crystal	symmetry	case	method	remark	result
KRbBrI	P4/mmm	neutral V(I), 32-atom cell, chemical potentials of the pure elements	r2SCAN meta-GGA	doubtful: it includes the strain energy of another functional's geometry	formation energy 3.94 eV
Zn2Hg3Te5	C2	Ga(Hg) (site 2 of 2), sublattice concentration 1/9	r2SCAN meta-GGA	-	substitution energy 0.40 eV